Simulation summary

Crystal & System & Functional & Remark & Result \\
\hline
amorphous oxide of In and Zn in the atomic ratio 5:1 & nearest metal to an H on metal at interstitial H (charge -1) & HSE06 ΔSCF on r²SCAN geometries & not checked against measurements; a learned potential made the glass; some sites aren't minima in HSE06; some sites include a lasting rearrangement of the glass; most sites probably have a lower form & scatter (1σ) of the core-level In 3d binding-energy shift (over 25 sites where that is In) 0.29 eV \\
amorphous In-Ga-Zn oxide (In:Ga:Zn = 1:3:6) & metal with a share of the trapped electrons at an O vacancy holding one H (charge -1; with two electrons trapped on metals) & LAK ΔSCF on r²SCAN geometries & not checked against measurements; a learned potential made the glass; most sites may ionize in a larger cell; some sites aren't minima in HSE06; some sites include a lasting rearrangement of the glass; most sites are probably less stable than at charge +1 & scatter (1σ) of the core-level In 3d binding-energy shift (over 8 sites where that is In) 0.31 eV \\
amorphous InGaZnO4 of low density (5.53 g/cm³) & nearest metal to an H on metal at an O vacancy holding one H (charge -1; with two electrons trapped on metals) & r²SCAN ΔSCF & not checked against measurements; a learned potential made the glass; some sites may ionize in a larger cell; some sites aren't minima in HSE06; most sites are probably less stable than at charge +1 & scatter (1σ) of the core-level In 3d binding-energy shift (over 4 sites where that is In) 0.13 eV \\
amorphous oxide with a metal composition of In:Ga:Zn = 2:1:1 & nearest metal to an H on metal at interstitial H (charge -1) & r²SCAN ΔSCF & not checked against measurements; a learned potential made the glass; some sites aren't minima in HSE06; some sites include a lasting rearrangement of the glass; most sites probably have a lower form & scatter (1σ) of the core-level In 3d binding-energy shift (over 14 sites where that is In) 0.23 eV \\
amorphous oxide of In and Zn in the atomic ratio 2:1 & metal atom (of those within 4 Å) whose 1s level changes most at interstitial H (charge +1) & r²SCAN ΔSCF & not checked against measurements; a learned potential made the glass; some sites include a lasting rearrangement of the glass & scatter (1σ) of the core-level In 3d binding-energy shift (over 18 sites where that is In) 0.21 eV \\
amorphous oxide of In and Ga in the atomic ratio 1:5 & metal with a share of the trapped electrons at interstitial H (charge -1; with two electrons trapped on metals) & HSE06 ΔSCF on r²SCAN geometries & not checked against measurements; a learned potential made the glass; some sites may ionize in a larger cell; most sites include a lasting rearrangement of the glass; most sites are probably less stable than at charge +1 & scatter (1σ) of the core-level In 3d binding-energy shift (over 23 sites where that is In) 0.20 eV \\
amorphous In-Ga oxide (In:Ga = 1:1) & nearest metal to an H on metal at an O vacancy holding one H (charge -1; with two electrons trapped on metals) & r²SCAN ΔSCF & not checked against measurements; a learned potential made the glass; most sites may ionize in a larger cell; some sites aren't minima in HSE06; most sites are probably less stable than at charge +1 & scatter (1σ) of the core-level In 3d binding-energy shift (over 12 sites where that is In) 0.24 eV \\